Formula & Method & 200 °C forward rate constant, log10(k/s⁻¹) & 300 °C forward rate constant, log10(k/s⁻¹) & 400 °C forward rate constant, log10(k/s⁻¹) & lg(k$_{rev}$/s⁻¹) at 300 °C, site-normalised, unit coverages \\
\hline
CCCHO(a) → CHCC(a) + O(a) on the Rh(100) facet & harmonic transition-state theory on RPBE//rev-vdW-DF2 & 0.0 & 2.4 & 4.0 & 6.0 \\